Calculated properties

Task: estimate the r2SCAN+D4 result for As2Bi2Ge2Se3 [P-3m1].
Answer: density 6.54 g cm⁻³, energy above the lowest-energy combination of other phases 55 meV/atom and D(EF) 0.02 per eV per atom

Task: estimate the PBE result for BCoFe [P4/mbm].
Answer: formation energy -0.27 eV per atom